DFT results

the Ga_Si defect coordinated to 1 Ge and 3 Si at site 1 in plane 1 of Si0.5Ge0.5/a-Ti0.33(Si,Ge)0.67 junction sample 3 was studied in r2SCAN meta-GGA, where its volume added by the dopant equals 0.920 Å³, its energy left once the dopant is taken out equals 0.00058 eV and its volume change left once the dopant is taken out, in size equals 0.18 Å³. Sn for Si in plane 3 (site 3, with 4 Si as neighbours) at a contact of amorphous Mo0.33Si0.67 on Si, sample 2 was studied in r2SCAN meta-GGA, where its volume added by the dopant equals 7.92 Å³, its energy left once the dopant is taken out equals -0.019 eV and its volume change left once the dopant is taken out, in size equals 1.7 Å³. Within r2SCAN meta-GGA, the Sb_Si defect coordinated to 3 Ge and 1 Si at site 1 in plane 1 of Si0.5Ge0.5/a-Ti0.50(Si,Ge)0.50 junction sample 15 is found to have a volume added by the dopant of 9.31 Å³, an energy left once the dopant is taken out of 0.00058 eV and a volume change left once the dopant is taken out, in size of 0.031 Å³. the As-for-Ge substitution at plane 5, site 3 (3 Ge + 1 Si coordination) in a-Ti0.50(Si,Ge)0.50-on-Si0.5Ge0.5 contact sample 9 was studied in r2SCAN meta-GGA, where its volume added by the dopant equals 4.88 Å³, its energy left once the dopant is taken out equals 0.00037 eV and its volume change left once the dopant is taken out, in size equals 0.53 Å³. Within r2SCAN meta-GGA, Se substituting for Ge in an amorphous Ti0.62(Si,Ge)0.38 contact film on Si0.5Ge0.5 (sample 4, site 6, 7 Ti and 2 Si neighbors) is found to have a volume added by the dopant of -0.239 Å³, an energy left once the dopant is taken out of 1e-05 eV and a volume change left once the dopant is taken out, in size of 0.11 Å³. Al for Ge in plane 5 (site 3, with 1 Ge and 3 Si as neighbours) at a contact of amorphous Ti0.50(Si,Ge)0.50 on Si0.5Ge0.5, sample 4 was studied in r2SCAN meta-GGA, where its volume added by the dopant equals -1.16 Å³, its energy left once the dopant is taken out equals 0.0016 eV and its volume change left once the dopant is taken out, in size equals 1.1 Å³. the C-for-Ge substitution at plane 3, site 3 (2 Ge + 2 Si coordination) in a-Ti0.50(Si,Ge)0.50-on-Si0.5Ge0.5 contact sample 1 was studied in r2SCAN meta-GGA, where its volume added by the dopant equals -16.1 Å³, its energy left once the dopant is taken out equals 0.00071 eV and its volume change left once the dopant is taken out, in size equals 0.23 Å³. the Sn_Si defect coordinated to 1 Ge and 3 Si at site 1 in plane 3 of Si0.5Ge0.5/a-Ti0.33(Si,Ge)0.67 junction sample 3 was studied in r2SCAN meta-GGA, where its volume added by the dopant equals 7.56 Å³, its energy left once the dopant is taken out equals 0.00025 eV and its volume change left once the dopant is taken out, in size equals 0.25 Å³. Within r2SCAN meta-GGA, substitutional B on Si site 2 of plane 3, with 4 Si nearest neighbors, in sample 1 of an amorphous Ti0.50Si0.50 contact to Si is found to have a volume added by the dopant of -12.6 Å³, an energy left once the dopant is taken out of 0.00023 eV and a volume change left once the dopant is taken out, in size of 0.071 Å³. P substituting for Ge in an amorphous Ti0.50(Si,Ge)0.50 contact film on Si0.5Ge0.5 (sample 10, site 11, 6 Ti and 2 Si neighbors) was studied in r2SCAN meta-GGA, where its volume added by the dopant equals -3.52 Å³, its energy left once the dopant is taken out equals 0.00060 eV and its volume change left once the dopant is taken out, in size equals 0.19 Å³. Within r2SCAN meta-GGA, substitutional Sn on Si site 1 of plane 4, with 4 Si nearest neighbors, in sample 14 of an amorphous Ti0.50Si0.50 contact to Si is found to have a volume added by the dopant of 6.96 Å³, an energy left once the dopant is taken out of 0.00033 eV and a volume change left once the dopant is taken out, in size of 0.23 Å³. Within r2SCAN meta-GGA, substitutional S on Si site 1 of plane 2, with 4 Si nearest neighbors, in sample 19 of an amorphous Ti0.50Si0.50 contact to Si is found to have a volume added by the dopant of 9.16 Å³, an energy left once the dopant is taken out of 0.00019 eV and a volume change left once the dopant is taken out, in size of 0.17 Å³. Within r2SCAN meta-GGA, As for Si in plane 2 (site 4, with 1 Ti and 4 Si as neighbours) at a contact of amorphous Ti0.33Si0.67 on Si, sample 2 is found to have a volume added by the dopant of -0.694 Å³, an energy left once the dopant is taken out of 0.0018 eV and a volume change left once the dopant is taken out, in size of 0.77 Å³. Within r2SCAN meta-GGA, substitutional B on Si site 1 of plane 3, with 4 Si nearest neighbors, in sample 3 of an amorphous Co0.50Si0.50 contact to Si is found to have a volume added by the dopant of -10.5 Å³, an energy left once the dopant is taken out of -0.022 eV and a volume change left once the dopant is taken out, in size of 0.38 Å³. the antimony interstitial at site 2 (3 Ti and 6 Si neighbours) in an amorphous Ti0.50Si0.50 contact layer on silicon (sample 1) was studied in r2SCAN meta-GGA, where its volume added by the dopant equals 21.2 Å³, its energy left once the dopant is taken out equals 0.00027 eV and its volume change left once the dopant is taken out, in size equals 0.00027 Å³. Within r2SCAN meta-GGA, Se substituting for Ge on the film side of the interface between Ge and amorphous Ti0.50Ge0.50 (sample 2, site 7, coordinated by 4 Ti and 1 Ge) is found to have a volume added by the dopant of -0.153 Å³, an energy left once the dopant is taken out of 0.0019 eV and a volume change left once the dopant is taken out, in size of 0.17 Å³. substitutional Sb on Si site 4 of plane 2, with 4 Si nearest neighbors, in sample 2 of an amorphous Pt0.50Si0.50 contact to Si was studied in r2SCAN meta-GGA, where its volume added by the dopant equals 10.0 Å³, its energy left once the dopant is taken out equals 0.00070 eV and its volume change left once the dopant is taken out, in size equals 0.34 Å³. Within r2SCAN meta-GGA, In for Si in plane 3 (site 1, with 4 Si as neighbours) at a contact of amorphous Ti0.50Si0.50 on Si, sample 11 is found to have a volume added by the dopant of 2.58 Å³, an energy left once the dopant is taken out of 0.00081 eV and a volume change left once the dopant is taken out, in size of 0.11 Å³. Within r2SCAN meta-GGA, substitutional Se on Si site 3 (6 Ti and 2 Si neighbors) in layer 1 of the a-Ti0.50Si0.50/Si interface (sample 11) is found to have a volume added by the dopant of 3.11 Å³, an energy left once the dopant is taken out of 0.00014 eV and a volume change left once the dopant is taken out, in size of 0.074 Å³.